a-SiO<sub>2</sub> (normal density, bond-switching model), one He atom, at one cell's bottleneck, in a ring of 7 Si and 7 O atoms, centred 2.42 Å from the nearest atom of the undisturbed glass, closest contact He to O 2.46 Å | transition-state theory on r2SCAN+rVV10 (remark: this method missed its lab check on average over such films; the glass is a bond-switching model; uncertain by an order of magnitude or more; this model of silica is too open, and so too permeable) | log10(P in mol/m/s/Pa) for the given cell, dilute-gas regime, 25 °C: -14.9 | log10(P in mol/m/s/Pa) for the given cell, dilute-gas regime, 200 °C: -14.2 | log10(P in mol/m/s/Pa) for the given cell, dilute-gas regime, 400 °C: -13.8 | log10(P in mol/m/s/Pa) for the given cell, dilute-gas regime, 900 °C: -13.4
gas-phase reaction Ti(CH3)2Cp2 → TiCp2 + C2H6 | PBE0-D3(BJ) (remark: the same calculation in ωB97M-V missed its lab check on main-group barriers; the products need a change of spin) | ΔH‡ at 298 K for one step: 156.2 kJ/mol | S(TS) − S(reactants) at 298 K and 1 bar, single step: -10 J/(mol K)
near-interfacial V_O in an amorphous HfO<sub>2</sub>/InGaZn<sub>4</sub>O<sub>7</sub> bilayer, both layers amorphous, 1.8 Å into the amorphous HfO2 from interface 1, total charge 0, reaction: the O vacancy + H2 → 2 H on its cations | r2SCAN+rVV10 + transition-state theory with a kT/h prefactor (remark: one path at one site in one model; may include a change elsewhere in the stack; not checked against measurements) | decadic logarithm of the ZPVE-corrected rate constant of the reverse reaction in s⁻¹ at 125 °C: -4.6 | decadic logarithm of the ZPVE-corrected rate constant of the reverse reaction in s⁻¹ at 400 °C: 2.8
Ta_Si defect in the topmost plane of the Si-terminated (110) surface of Mo<sub>3</sub>Si | rev-vdW-DF2 | height of Ta relative to the top atomic plane of the clean surface: 0.23 Å | Ta off-centering distance: 0.24 Å | distance between Ta and the closest Mo atom: 2.64 Å | net Bader charge of Ta: 0.27 e | Δr<sub>max</sub> (host atoms): 0.08 Å
monoclinic (P21/c) HfO2 with La on 6.25% of the cation sites and compensating vacancies on 1.56% of the O sites, clamped to the polar phase's (111) plane at +1% biaxial strain, in its own lowest orientation, one quasi-random Hf30La2O63 cell | r2SCAN+rVV10 | mean Bader net atomic charge on lanthanum: 2.12 e | mean Bader net atomic charge on hafnium: 2.71 e | mean Bader net atomic charge on oxygen: -1.36 e
isolated system of one neutral lithium atom and one neutral titanium atom, lowest electronic state found, relative to the separate atoms | scalar-relativistic LDA (remark: not checked against measurements) | two-body interaction energy at 0.3 Å separation: 684.6 eV | two-body interaction energy at 0.35 Å separation: 470.9 eV | two-body interaction energy at 0.4 Å separation: 333.8 eV | two-body interaction energy at 0.45 Å separation: 243.8 eV | two-body interaction energy at 0.5 Å separation: 183.4 eV | two-body interaction energy at 0.6 Å separation: 111.1 eV
Cl-terminated m-HfO<sub>2</sub>(-111) (9.2 Cl nm⁻²), reaction Hf(HCOO)* + Cl* + HCOOH(g) → Hf(HCOO)2* + HCl(g) at a top Hf atom (originally bonded to 4 O and 3 Cl), 1.31 nm² cell | rev-vdW-DF2//r2SCAN+rVV10 (remark: not checked against measurements; a state may be metastable; includes the strain of a crowded layer; may include a rearrangement of the surface) | ΔE of ligand uptake: -0.77 eV
reaction acac* + HI* → Hacac* + I* on Rh(111), Hacac: acetylacetone (enol), acac: acetylacetonate | optB88-vdW//rev-vdW-DF2 (remark: the same calculation in rev-vdW-DF2 missed its lab check; no saddle, as the path falls straight to the products; the top lies below the separated reactants or products) | E<sub>a</sub> along the proposed path (from separately adsorbed reactants): -0.06 eV
clean (100) surface of silicon with p(2×2) ordering of buckled dimers, Si atom (in Br3Si; bonded to 3 Br, and to Si of the surface) of reacted SiBr4 (split into Br3Si (on Si) and Br (on Si)), coverage 0.85 per nm² | r2SCAN ΔSCF on r2SCAN+rVV10 geometries (remark: its lab check passed, but had no case like this; other products may be lower) | Si 2p3/2 core-electron binding energy (CEBE) from the adsorbate-free substrate's vacuum level on a scale anchored to one measured line: 107.09 eV | Si 2p3/2 BE shift from the substrate signal: 2.84 eV | Si 2p3/2 initial-state shift vs. the substrate line: 2.20 eV | final-state (screening) contribution to the Si 2p3/2 binding energy shift from the substrate line: 0.64 eV
non-crystalline Ga-Zn oxide of metal composition Ga:Zn = 2:1, O atom (bonded to 2 Ga and 1 Zn; 2.79 Å from the defect) at an O vacancy holding one H (charge +1; as H on metal; the missing O was bonded to 3 Ga; nearest metals Ga at 1.9 Å, Ga at 2.4 Å, Ga at 2.6 Å, Ga at 3.0 Å and Zn at 3.3 Å) | LAK on r2SCAN geometries (remark: such values missed their lab check; a learned potential made the glass; includes a lasting rearrangement of the glass) | electric quadrupole coupling constant C_Q of the O-17 nucleus: -4.00 MHz
amorphous InGaZnO4 of low density (5.53 g/cm³), O atom (neighbours Zn at 1.98 Å (which has 4 O), Zn at 1.99 Å (4 O), In at 2.08 Å (5 O), In at 2.38 Å (4 O); 3.69 Å from the defect) at an O vacancy holding one H (charge -1; as H on metal; the missing O was bonded to 3 In and 1 Zn; nearest metals In at 1.7 Å, Zn at 2.0 Å, In at 2.5 Å, In at 2.7 Å and In at 2.8 Å) | LAK ΔSCF on r2SCAN geometries (remark: not checked against measurements; a learned potential made the glass; it may ionize in a larger cell; metals trap two of the electrons, and in HSE06 such forms are almost never as stable as charge +1; without the cell's charged background, about 0.2 eV higher per unit of positive charge) | oxygen 1s core-level binding energy minus its mean value in the film without defects: -0.62 eV
gas-phase reaction IrBr2 → IrBr + Br | a collision-limit estimate on r2SCAN-D4//PBE0-D3(BJ) (remark: not checked against measurements; spin-orbit coupling is treated only roughly) | upper-limit estimate of log10(k<sub>∞</sub> / s⁻¹) at T = 200 °C: -23.1 | upper-limit estimate of log10(k<sub>∞</sub> / s⁻¹) at T = 300 °C: -16.1 | upper-limit estimate of log10(k<sub>∞</sub> / s⁻¹) at T = 400 °C: -11.2
H-atom loss on electron ionization of gaseous SiH<sub>3</sub>I (products: SiH<sub>2</sub>I⁺ + H + 2 e⁻) | CCSD(T)//ωB97X-D3(BJ) (remark: not checked against measurements) | thermodynamic threshold energy at 0 K: 11.42 eV
Ru(0001)-(2×2) with 0.25 ML of O in hcp sites, C atom (bonded to O and Ru, and to 3 Ru of the surface; one of 2 alike) of intact adsorbed RuCpEt(CO)2, coverage 0.99 per nm² | r2SCAN on r2SCAN+rVV10 geometries (remark: at best metastable, as a reacted form is lower) | net Bader charge of the carbon atom in the ground state: 0.52 e | Bader atomic charge q(C) in the core-hole final state, hole charge counted: -0.18 e | number of electrons gained by the adsorbate on core-hole formation from Bader analysis, which overestimates the charge transfer: 1.08
amorphous In-Ga-Zn oxide (In:Ga:Zn = 2:2:1), O atom (bonded to 3 Ga; 3.74 Å from the defect) at interstitial H (charge +1; as a hydroxyl; nearest metals Ga at 2.4 Å, In at 2.5 Å, Ga at 2.5 Å, Zn at 2.6 Å and Ga at 2.9 Å) | DFT-r2SCAN (remark: such values missed their lab check; a learned potential made the glass) | electric quadrupole coupling constant C_Q of the O-17 nucleus: 4.09 MHz | quadrupolar asymmetry parameter η<sub>Q</sub>: 0.12
H-covered 4H-SiC(000-1), reaction H* + H* → H2(g) (recombinative desorption) at two neighbouring top atoms (C-H and C-H), 0.98 nm² cell | ωB97M-V//r2SCAN+rVV10 (remark: not checked against measurements) | ΔE<sub>rxn</sub> (separated products): 4.63 eV
Re<sub>2</sub>P [Pnma], r2SCAN structure, axes b < a < c | DFT-HSE06 | ⟨v<sub>F</sub>⟩: 5.97 ×10⁵ m/s
H-covered Ge(001)-(2×1) with one Sn atom as the other half of the first atom's dimer, reaction H* + H* → H2(g) (recombinative desorption) at neighbouring atoms of two dimers in one row (Ge-H and Ge-H), 2.56 nm² cell | transition-state theory on r2SCAN+rVV10 (remark: this method missed its lab check on barriers) | log10(k/s⁻¹) at 300 °C: -0.9 | log10(k/s⁻¹) at 400 °C: 1.2 | log10(k/s⁻¹) at 500 °C: 2.7
gas-phase reaction CH2CHCCH → CHCCCH + H2 | optB88-vdW//PBE0-D3(BJ) (remark: not checked against measurements) | molar enthalpy of reaction at 298 K: 157.5 kJ/mol
alpha-GaN, Pt interstitial, net spin 1 μB at charge +1 and 0 μB at charge 0 | HISS (remark: this method missed its lab check) | (+/0) level relative to the valence band maximum: 1.52 eV | (+/0) level's depth below the conduction band minimum: 2.54 eV
non-crystalline In-Ga oxide of metal composition In:Ga = 3:1, In atom (bonded to 5 O; 2.69 Å from the defect) at interstitial H (charge -1; as a hydroxyl; nearest metals In at 2.7 Å, In at 2.7 Å, In at 2.7 Å, Ga at 2.8 Å and In at 3.2 Å) | LAK on r2SCAN geometries (remark: such values missed their lab check, which had only other elements; a learned potential made the glass; metals trap two of the electrons, and in HSE06 such forms are almost never as stable as charge +1; includes a lasting rearrangement of the glass) | C_Q(¹¹⁵In): 223 MHz
Sb-doped ZnO (P63mc, 1.39% of Zn sites substituted, 5.9×10²⁰ cm⁻³), periodic array of neutral dopants, at the undoped r2SCAN lattice, site symmetry 3m, no spin-orbit coupling | LAK on r2SCAN geometries (remark: not checked against measurements; another form is close in energy, and other methods may prefer it) | doping-induced shift of the lowest VBM-derived level: -0.275 eV | spectral weight of the lowest VBM-derived level: 14 % | doping shift ΔE<sub>v</sub> of the second-lowest-energy component of the split VB edge: 0.039 eV | Bloch spectral weight of the second level of the split VBM in order of increasing energy: 81 %
gas-phase dissociative electron attachment e⁻ + Hdmpd → CH3CCHC(CH2)CH3⁻ + CH3, parent molecule: 2,4-dimethyl-1,3-pentadiene | B2GP-PLYP-D3(BJ)//ωB97X-D3(BJ) (remark: not checked against measurements) | thermodynamic threshold energy at 0 K: 3.04 eV
gas-phase reaction SiF<sub>4</sub> + HCOOH → SiF<sub>3</sub>OCHO + HF | PW6B95-D3(BJ)//ωB97X-D3(BJ) | enthalpy change from reactants to products at 298 K: 56.6 kJ/mol
Si dangling bond (backed by two Si and one O) with P in place of the Si near the interface of HfO2 on Si(001), 0.6 Å into the Si from interface 2, the lower (001) face of Si against HfO2 | DFT-HSE06 (remark: one site in one model; this method missed its lab check) | A<sub>iso</sub>(P-31) at the site of maximum spin density, q = +1: 427.6 MHz
gas-phase dissociative ionization e⁻ + BMeF2 → BMeF + F⁺ + 2 e⁻ | B2GP-PLYP-D3(BJ)//ωB97X-D3(BJ) (remark: not checked against measurements) | thermodynamic threshold energy at 0 K: 24.71 eV
BH<sub>3</sub> on an otherwise clean W(110) surface, coverage 0.88 per nm², intact | r2SCAN+rVV10 | adsorbate charge state from Bader charge analysis (net charge, electron gain negative): -0.80 e | adsorbate-induced work function change: -0.13 eV
gaseous Si(allyl)H3, name: (allyl)silane | ωB97X-D3(BJ) | shortest center-to-ligand Si-C distance: 1.884 Å | max. central atom-ligand distance d(Si-C): 3.724 Å | distance from central Si to ligand H: 1.486 Å | H–Si–H angle: 109 ° | smallest H-Si-allyl angle: 91 degrees | largest H-Si-allyl angle: 136 degrees
CoSi<sub>2</sub>(111) (bare, Si-Co-Si termination), F atom (bonded to Si of the surface; one of 3 alike) of reacted NF3 (split into N (on Co and Si) and 3 × F (on Si)), coverage 0.91 per nm² | PBEsol ΔSCF on r2SCAN+rVV10 geometries (remark: its lab check passed, but had no case like this; other products may be lower) | Fermi-referenced F 1s XPS binding energy calibrated to a single measured peak: 684.85 eV
isolated system of one neutral carbon atom and one neutral lead atom, lowest electronic state found, relative to the separate atoms | scalar-relativistic CCSD(T) (remark: not checked against measurements) | two-body interaction energy at 0.7 Å separation: 265.4 eV
bixbyite In2O3 [Ia-3], interstitial Pd | DFT-HSE06 | r<sub>min</sub>(Pd–O), charge state q = +4: 2.01 Å | r<sub>min</sub>(Pd–O), charge state q = +3: 2.03 Å | r<sub>min</sub>(Pd–O), charge state q = +2: 2.21 Å | r<sub>min</sub>(Pd–O), charge state q = +1: 2.22 Å | r<sub>min</sub>(Pd–O), charge state q = 0: 2.04 Å
the first transition state in the aqueous cleavage of the Y-O bond of Y(OH)2(H2O)-OSi(OH)3 (a cluster model of a silicate of Y) by HF, 3 further explicit waters, etchant at 1 mol/L, a path on which the metal first binds the new group; at this point: Y-F forms | B3LYP-D4/C-PCM | internuclear distance of the scissile Y–O bond to the leaving group: 2.140 Å | magnitude of the unstable-mode frequency: 96 cm⁻¹ | length of the partially formed Y-F bond: 3.036 Å | ∠(incoming group···central atom–leaving group): 85 °